Computed values

CdZnTe2 (P3m1), F on Te's site, site 1a at 0 0 0.38 by r2SCAN+rVV10 with HSE06 band edges → (-/+) level relative to the valence band maximum 1.09 eV, (-/+) level's depth below the conduction band minimum 0.59 eV
Al3O3N (R-3m), N on O's site by HSE06 hybrid DFT → (+/2+) level relative to the valence band maximum 0.30 eV, (+/2+) level's depth below the conduction band minimum 5.56 eV, (0/+) level relative to the valence band maximum 1.03 eV, (0/+) level's depth below the conduction band minimum 4.82 eV, (-/0) level relative to the valence band maximum 1.47 eV, (-/0) level's depth below the conduction band minimum 4.38 eV
orthorhombic BeSiN2, nitrogen-on-silicon antisite by r2SCAN with HSE06 band edges → (3-/2-) level relative to the valence band maximum 4.93 eV, (3-/2-) level's depth below the conduction band minimum 1.57 eV
GaZn2AgSe4 (I-42m), missing gallium atom by r2SCAN with HSE06 band edges (remark: further charges may be stable) → (0/+) level relative to the valence band maximum 0.42 eV, (0/+) level's depth below the conduction band minimum 1.42 eV, (-/0) level relative to the valence band maximum 0.61 eV, (-/0) level's depth below the conduction band minimum 1.23 eV, (3-/2-) level relative to the valence band maximum 1.63 eV, (3-/2-) level's depth below the conduction band minimum 0.21 eV
γ-Sr2GeSe4, substitutional antimony on the germanium site by DD-RSH-CAM → (0/+) level relative to the valence band maximum 2.29 eV, (0/+) level's depth below the conduction band minimum 1.00 eV, (-/0) level relative to the valence band maximum 2.50 eV, (-/0) level's depth below the conduction band minimum 0.79 eV
alpha-quartz SiO2 (P3221), pair made of substitutional fluorine on the oxygen site and substitutional magnesium on the silicon site by HSE06 hybrid DFT → (-/0) level relative to the valence band maximum 1.94 eV, (-/0) level's depth below the conduction band minimum 5.84 eV
MgBa4Si2N6 (Fddd), substitutional oxygen on the nitrogen site, Wyck. 32h, x/a = 0.09, y/b = 0.37, z/c = 0.44 by HSE06 hybrid DFT (remark: further charges may be stable) → (0/+) level relative to the valence band maximum 2.53 eV, (0/+) level's depth below the conduction band minimum 0.02 eV
AgK5O2S (P4/mmm), missing oxygen atom by HSE06 hybrid DFT (remark: further charges may be stable) → (0/+) level relative to the valence band maximum 1.34 eV, (0/+) level's depth below the conduction band minimum 1.59 eV
MgCdTe2 (P3m1), Mg vacancy by HSE06 hybrid DFT → (2-/-) level relative to the valence band maximum 0.73 eV, (2-/-) level's depth below the conduction band minimum 1.50 eV
SrBa3Sb2O9 (P-1), substitutional potassium on the barium site, atomic position 2i: 0.36, 0.68, 0.6 by r2SCAN with HSE06 band edges (remark: further charges may be stable) → (-/0) level relative to the valence band maximum 1.19 eV, (-/0) level's depth below the conduction band minimum 3.93 eV
MgGeTe2 (R-3m), substitutional lithium on the magnesium site by DD-RSH-CAM → (-/0) level relative to the valence band maximum 0.00 eV, (-/0) level's depth below the conduction band minimum 0.51 eV
sapphire (Al2O3), pair made of substitutional lanthanum on the aluminum site and substitutional yttrium on the aluminum site by r2SCAN meta-GGA → (+/2+) level relative to the valence band maximum -0.13 eV, (0/+) level relative to the valence band maximum 0.45 eV, (-/0) level relative to the valence band maximum 7.08 eV